| Crystal | Symmetry | Case | Theory | Remark | Result |
|---|---|---|---|---|---|
| amorphous AlOF | - | ligand transfer F* + SnCl4 → Cl* + SnFCl3, which hands Cl to a top Al atom (originally bonded to 4 F and 2 O), 1.39 nm² cell | r2SCAN+rVV10 | one site of one small amorphous model; the starting site has a lower form | r(Cl-Al) at the TS, bond formed 2.31 Å; r(Sn-F) at the TS, bond formed 2.02 Å; interatomic Sn-Cl distance in the activated complex (bond cleaved by the reaction) 3.97 Å; interatomic F-Al distance in the activated complex (bond cleaved by the reaction) 1.82 Å; lower bound on the magnitude of the transition-state imaginary frequency 50 cm-1 |
| interstitial H near the SiO2/4H-SiC interfaces on both polar faces (model 3) | - | a-SiO2 on 4H-SiC(000-1), C face, interface 2, 2.0 Å into the SiO2, neighbours 1 C at q = +1, 1 C at q = -1 | hybrid DFT (HSE06) | one site in one model; a metastable level; includes a wider rearrangement of the stack; its rebonding leaves an atom further out short of a bond; the H stays a proton, with its electrons on the stack's own atoms; its depth differs with its charge; this method missed its lab check | (+1/0) charge transition level above the VBM of 4H-SiC 1.58 eV; +1/0 transition level below the CBM of 4H-SiC 1.55 eV; (+1/0) charge transition level above the a-SiO2 VBM 4.16 eV; depth of the (+1/0) defect level below the conduction band edge of amorphous SiO2 3.31 eV; (0/-1) charge transition level above the VBM of 4H-SiC 0.42 eV; 0/-1 transition level below the CBM of 4H-SiC 2.72 eV |
| HfC | Fm-3m | Y migration by the vacancy mechanism, on Hf's site, paired with a vacancy of Hf | optB86b-vdW on r2SCAN geometries | not checked against measurements; a lower path may be missing; activation energies built on it missed their lab check | Em (3D) 5.08 eV; highest transition-state energy among the impurity hops, referenced to the ground-state impurity–vacancy complex 3.58 eV |
| clean Ni(111) | - | surface Ni atom (bonded to H and 9 Ni; level with the adsorbate-free surface's top heavy atom; one of 2 alike) beside the adsorbed product of the step NH3 → NH2* + H* (NH3 dissociates at a bond to H), surface concentration Γ = 1.20 nm⁻² | PBEsol ΔSCF on r2SCAN+rVV10 geometries | the product may have lower forms; about the mean of a spin-split line | Ni 2p3/2 binding energy shift relative to the substrate peak -0.22 eV |
| a-In–Ga–Zn–O with cation ratio In:Ga:Zn = 1:1:2 | - | Ga atom (bonded to 4 O; 3.60 Å from the defect) at an O vacancy with one H 4.8 Å away (charge -1; as H on metal; the missing O was bonded to 1 In and 2 Zn; the metals nearest to the vacant site are In at 1.4 Å, Zn at 2.0 Å, Zn at 2.5 Å, Zn at 3.1 Å and Zn at 3.3 Å) | DFT (r2SCAN) | such values missed their lab check; a learned potential made the glass; metals trap two of the electrons, and in HSE06 such forms are almost never as stable as charge +1 | ⁷¹Ga quadrupolar coupling constant C_Q 27.0 MHz; electric-field-gradient (EFG) asymmetry η 0.35 |
| NiCl2* → NiCl* + Cl* step on Ni-terminated δ-Ni2Si (100) (indexed with b < a < c) bearing a precoverage of 22.9 Ni per square nanometre | - | 1.05 nm² surface supercell | harmonic transition-state theory on RPBE//rev-vdW-DF2 | no saddle was found on the path | lg(k_rev/s⁻¹) at 300 °C, site-normalised, unit coverages 10.6; log10 of the reaction probability per incident gas molecule at 300 °C 0.0 |
| beta-Ga2O3 | C2/m | Be substitutional on Ga paired with a Mg substitutional on Ga, lowest-energy configuration for each charge state | hybrid DFT (HSE06) | the supercell may bias an open shell's anisotropy; not checked against measurements | defect level E(0/-1) − Ev, hydrostatic strain with ΔV/V₀ = -1.5% 1.383 eV; defect level E(0/-1) − Ev, hydrostatic strain with ΔV/V₀ = +1.5% 1.494 eV; (0/-1) charge transition level above the VBM at -2% biaxial strain in the (001) plane 1.430 eV; (0/-1) charge transition level above the VBM at +2% biaxial strain in the (001) plane 1.380 eV; (0/-1) charge transition level above the VBM at -1% strain under uniaxial stress along [100] 1.482 eV; (0/-1) charge transition level above the VBM at +1% strain under uniaxial stress along [100] 1.396 eV |
| a-In–Ga–Zn–O with cation ratio In:Ga:Zn = 1:2:1 | - | O atom (bonded to 1 In and 3 Zn; 3.27 Å from the defect) at an O vacancy holding two H (charge +2; as one H on metal and a hydroxyl; the missing O was bonded to 2 In, 1 Ga and 1 Zn; nearest metals Zn at 2.0 Å, In at 2.2 Å, In at 2.3 Å, Ga at 2.5 Å and In at 3.4 Å) | DFT (r2SCAN) | not checked against measurements; a learned potential made the glass; without the cell's charged background, about 0.2 eV higher per unit of positive charge; with the core hole its sign may differ | initial-state oxygen 1s core-electron binding energy minus its mean value in the film without defects 0.43 eV; defect-induced initial-state shift in the O 1s binding energy of the same atom 0.07 eV |
| In2O3 glass | - | reaction In-O + H2 → In-H + H-O of one molecule with one In-O bond, for one 2.11 Å bond chosen for a low-energy transition state, attacked In bonded to 5 O, leaving O bonded to 4 In at 105°, 109° and 121° to that bond | r2SCAN+rVV10 | this method missed its lab check on reaction energies; a learned potential made the glass; other bonds change too; the search is unsure in glasses with a metal; reducing the cations instead may be far more favourable; the molecule falls apart with no barrier; the attacked bond doesn't fully break | overall reaction energy from the free gas molecule and guest-free glass to the product (negative if downhill) -0.28 eV |
| B2H6 on hydroxylated wurtzite-phase ZnO(0001) carrying 5.6 μ-OH groups per nm² | - | intact molecule, surface coverage 0.92 nm^-2 | r2SCAN+rVV10 | the slab has an unscreened polarization field; at best metastable, as a reacted form is lower in r2SCAN+rVV10 | d_min(H_ads···O_surf), nonbonded 2.22 Å; largest change in d(B–H) from the free to the adsorbed molecule 0.007 Å |
| reaction AlH3(N(CH3)3)* → AlH3* + N(CH3)3* on Al/Ir-terminated IrAl(110) precovered with 3.9 Al per nm² | - | 1.02 nm² surface supercell | harmonic transition-state theory on rev-vdW-DF2 | this method missed its lab check on clean surfaces' barriers; the barrier may be far too high, as the path may not begin at the reactant's lowest pose; only an estimate, as no saddle converged; may be too fast, as any rise to the separated fragments isn't counted | log10 of the reaction probability per incident gas molecule at 300 °C 0.0 |
| loss of one H atom from adsorbed CH3OH to the Ru(0001) surface, leaving CH2OH* and H*, at a CO precoverage of 9.8 per nm² | - | 1.02 nm² surface supercell | r2SCAN+rVV10//rev-vdW-DF2 | not checked against measurements | energy change of the surface reaction, each species adsorbed on its own 0.10 eV |
| cubic Sc2O3 | Ia-3 | Al on Sc's site, on the Sc site with 6 O neighbours at a mean 2.12 Å, net spin 1 μB at charge +1 and 0 μB at charge 0, in a metastable form at charge 0 | DD-r2SCAN | such values missed their lab check | effective phonon energy ħΩ in charge state +1, along the +1/0 configuration coordinate 41 meV; lattice relaxation energy in charge state 0, starting from the relaxed structure of charge state +1 1.48 eV; Huang–Rhys S of the final charge state 0 after a vertical transition at the geometry of charge state +1 34; effective phonon energy ħΩ in charge state 0, along the +1/0 configuration coordinate 40 meV; free-to-bound emission linewidth at 0 K (electron capture in charge state +1) 0.58 eV |
| Co | P63/mmc | surface step with line direction [0001] on the (10-10) plane, one-layer step derived from non-reconstructed vicinal (4-1-30), 8.6 Å terraces capped by a narrowly spaced plane pair, second most energetically favorable edge termination at the PBEsol level, its lowest-coordination site being Co with 5 nearest neighbors | LDA on rescaled PBEsol geometries | such dipoles came out smaller than the few measured ones | dipole moment per step-edge period μ_step (positive for a work function decrease) 0.323 D |
| amorphous ternary oxide containing gallium and zinc in a mole ratio of 5 to 1 | - | Ga atom (neighbours O at 1.82, 1.85, 1.87 and 1.89 Å; nearest metal Ga at 2.90 Å), no defects, quench #3 | HSE06 ΔSCF on r2SCAN geometries | not checked against measurements; a learned potential made the glass | Ga 2p core-level shift (CLS) from the mean Ga binding energy in the pristine film 0.43 eV |
| shorted metal-ferroelectric-metal structure of Pca2_1 ZrO2(001) with Mo(110) as top and bottom electrodes | - | 8 cation planes thick, bcc Mo strained to fit the film, abrupt single-domain model, polarization counted from cubic fluorite, with 1/2 O removed and 1/2 N added for each outermost cation at its top interface, at the bottom electrode | LDA on r2SCAN+rVV10 geometries | the same calculation in r2SCAN+rVV10 missed its lab check; includes any change in the interface's bonding | ferroelectric modulation of the electron barrier height (polarisation away from minus towards the electrode) -0.02 eV |
| Ta4N3 | I4/mmm | diffusion of interstitial Na, rock-salt (B1) derivative with ordered vacancies | DFT (r2SCAN) | - | QTAIM (Bader) net atomic charge of Na at the saddle point 0.71 e; local magnetic moment on Na in the transition state 0 μ_B; relaxation volume at the saddle point 18.7 Å3; d_min(Na-N) at the TS 1.96 Å; d_min(Na-Ta) at the TS 2.29 Å |
| baddeleyite (ZrO2) | - | Se substitutional on O, at the O site with 3 Zr neighbors (average distance 2.09 Å), spin moment 0 μB in the +4 charge state and 1 μB in the +3 charge state, with the +4 charge state in a metastable structure | r2SCAN + one-dimensional multiphonon theory with HSE06 coupling | it has rearranged away from the named sites; one charge is never the lowest (negative U); other routes probably dominate; depends on where the coupling is taken; such values missed their lab check badly, and real capture can be far faster | electron capture cross section by direct multiphonon emission at 300 K for the defect in charge state +4 4.5e-18 cm² |
| hydroxylated m-HfO2(-111) slab with 2.3 singly coordinated and 2.3 bridge-bonded OH groups per nm² of surface | - | surface O atom (bonded to 2 Hf, and to S of the adsorbate; accepting an H bond from O; 0.5 Å below the adsorbate-free surface's top heavy atom) beside reacted SF4 (split into F3S (on O) and F (on Hf)), surface concentration Γ = 0.76 nm⁻² | r2SCAN on r2SCAN+rVV10 geometries | other products may be lower | ground-state partial charge on O from Bader analysis -1.23 e; O Bader charge (core-hole state, incl. hole charge) -0.75 e |
| reaction Ni(CH2CHCH2)2(g) + 2 SiH3N(CH3)2(g) → NiSi2(s) + CH3CHCH2(g) + 2 HN(CH3)2(g) + CH2CCH2(g) + 2 H2(g) | - | - | r2SCAN+rVV10//rev-vdW-DF2 | this method missed its lab check, putting depositions too far uphill | ΔEel for the reaction -0.62 eV; Gibbs free energy change at 200 °C for gaseous reactants and products each at 1 bar -2.48 eV; Gibbs free energy change at 300 °C for gaseous reactants and products each at 1 bar -2.86 eV; Gibbs free energy change at 400 °C for gaseous reactants and products each at 1 bar -3.25 eV |
| Si–O bond cleavage in SiF3-OSiH3 (a cluster model of SiO2) by H2O2 in aqueous solution with the reagent's O–O bond left intact | - | 3 additional explicit water molecules, 1 M etchant, associative mechanism | LC-ωPBE-D3(BJ)/SMD//B3LYP-D4 | this method missed its lab check; the change with temperature is unreliable | base-10 logarithm of the per-bond Eyring rate in s⁻¹ at 80 °C and an etchant concentration of 1 mol L⁻¹ 2.2 |
| cubic Y2O3 | - | N substitutional on O paired with a N substitutional on O, charge -1, spin 1/2, about C2 symmetry, nucleus: Y with 2 N at 2.25 to 2.26 Å and 4 O at 2.30 to 2.35 Å, 2.25 Å from the atom with the most spin | hybrid DFT (HSE06) | this charge is never the stable one; the isotropic part lacks core polarization | smallest-magnitude principal value of the ⁸⁹Y hyperfine tensor 12.6 MHz; intermediate-magnitude principal value of the ⁸⁹Y hyperfine tensor 12.9 MHz; ⁸⁹Y HFC principal value (largest in magnitude) 13.3 MHz |
| isolated slab with 6 metal-atom layers built from bulk P42/nmc Hf0.5Zr0.5O2 in the (101) orientation | - | indexed on a 3.6 × 3.6 × 5.2 Å cell, Hf and Zr in alternate planes, with 2 H2O taken up on each face, doped with 1 La for Hf and 1 interstitial H per 45 Å² cell, dopants in the middle layers | PBEsol on r2SCAN+rVV10 geometries | not checked against measurements | dopant formation energy with H2O and hexagonal La2O3 as sources and monoclinic HfO2 as sink 0.063 eV per La |
| alpha-Al2O3 | R-3c | Ga substitutional on Al paired with a Si substitutional on Al, lowest-energy configuration for each charge state | hybrid DFT (HSE06) | not checked against measurements | defect relaxation volume in charge state -1 at EF = E_VBM 11.4 Å3; relaxation volume for q = -1, EF at the CBM 3.2 Å3; dE_f/dε_∥ ((001) biaxial strain, tension positive, charge state -1, EF = E_VBM) -443 meV/%; rate of change of formation energy with axial tensile strain, stress applied along [100] only, charge -1, electron chemical potential at the valence band maximum -155 meV/% |
| perovskite cell of 8 BaTiO3 units with co-substitution of 1 Ti by Zn and 2 Ba by La | - | lowest-energy configuration found, relaxed at zero stress, space group Cm, pseudocubic axes a ≤ b ≤ c, single domain, clamped, 0 K | r2SCAN+rVV10 with PBEsol's Born charges and ε∞ | this method missed its lab check; the cell is polar, so this may be a frozen ferroelectric's response | min. principal dielectric constant (static) 39.4; intermediate principal static dielectric constant 61.6; highest principal value of the static permittivity tensor 278 |
| a bilayer of PtSSe (Se-Pt-S from the bottom) on H-MoTe2 midway between AbA BcA and AbA CaB stacking | - | sites lettered from the bottom, anions in capitals, strained to a common lattice | optB86b-vdW | not checked against measurements | electrostatic potential jump from the vacuum below to the vacuum above -861.3 mV |
| zinc-blende GaP | F-43m | Ta on Ga's site, net spin 2 μB at charge 0 and 1 μB at charge -1 | DFT (r2SCAN) | the spin is unsure; such values missed their lab check | lattice relaxation energy in charge state 0, starting from the relaxed structure of charge state -1 0.07 eV; Huang–Rhys S of the final charge state 0 after a vertical transition at the geometry of charge state -1 2.7; effective phonon energy ħΩ in charge state 0, along the 0/-1 configuration coordinate 22 meV; lattice relaxation energy in charge state -1, starting from the relaxed structure of charge state 0 0.07 eV; Huang–Rhys S of the final charge state -1 after a vertical transition at the geometry of charge state 0 2.6; effective phonon energy ħΩ in charge state -1, along the 0/-1 configuration coordinate 22 meV |
| Al3Ru2 | I4/mmm | vacancy-mediated migration of Co, substitutional on the Al site, paired with V_Al | DFT (r2SCAN) | - | QTAIM (Bader) net atomic charge of Co at the saddle point -0.30 e; local magnetic moment on Co in the transition state 1.97 μ_B; relaxation volume at the saddle point -7.9 Å3; d_min(Co-Ru) at the TS 2.48 Å; d_min(Co-Al) at the TS 2.51 Å |
| stepped Rh(100) surface with a single In adatom at a close-packed step | - | - | transition-state theory on RPBE with PBEsol's prefactor | the same calculation in r2SCAN+rVV10 missed its lab check on barriers | terrace site-to-site jump frequency per path at 25 °C 530000 s⁻¹; terrace site-to-site jump frequency per path at 100 °C 1.2e+07 s⁻¹; terrace site-to-site jump frequency per path at 250 °C 4.4e+08 s⁻¹; terrace site-to-site jump frequency per path at 400 °C 3.3e+09 s⁻¹ |
| amorphous ternary oxide containing indium and zinc in a mole ratio of 5 to 1 | - | O atom (neighbours Zn at 1.90 Å (which has 4 O), In at 2.05 Å (5 O), In at 2.21 Å (4 O), In at 2.38 Å (6 O); 2.36 Å from the defect) at an O vacancy (charge 0; the missing O was bonded to 3 In; nearest metals In at 1.8 Å, In at 1.9 Å, In at 2.4 Å, Zn at 3.0 Å and In at 3.8 Å), smeared by 1 eV, energy axis anchored to the peak position measured for ZnO | r2SCAN with half a core hole | such values missed their lab check; a learned potential made the glass | O K-edge onset energy (σ = 0.25 Mb) 531.17 eV; O K-edge absorption centroid position in the 528–548 eV window 538.33 eV; position of the 1st of 4 absorption peaks at the O K edge 532.4 eV; energy of the 2nd of 4 peaks in the O K-edge XANES 534.9 eV; position of the 3rd of 4 oxygen K-edge X-ray absorption peaks 538.3 eV; X-ray absorption peak energy Ep (O K edge, 4th of 4 peaks) 544.6 eV |
| gaseous W(CO)(NH3) | - | name: ammine(carbonyl)tungsten | binary-encounter-Bethe (BEB) theory on G0W0 levels//ωB97X-D3(BJ) | not checked against measurements | Maxwellian electron-impact ionization rate coefficient at Te = 2 eV 4.3e-15 m³/s; Maxwellian electron-impact ionization rate coefficient at Te = 3 eV 1.6e-14 m³/s; Maxwellian electron-impact ionization rate coefficient at Te = 5 eV 5.4e-14 m³/s; Maxwellian electron-impact ionization rate coefficient at Te = 10 eV 1.7e-13 m³/s |
| amorphous ternary oxide containing indium and gallium in a mole ratio of 3 to 1 | - | O atom (bonded to 4 In; 3.56 Å from the defect) at an O vacancy (charge 0; the missing O was bonded to 3 In and 1 Ga; nearest metals In at 1.5 Å, In at 2.4 Å, Ga at 2.5 Å, In at 2.6 Å and In at 2.8 Å) | LAK on r2SCAN geometries | such values missed their lab check; a learned potential made the glass; it may ionize in a larger cell; includes a lasting rearrangement of the glass | C_Q (e²qQ/h) of ¹⁷O 1.02 MHz |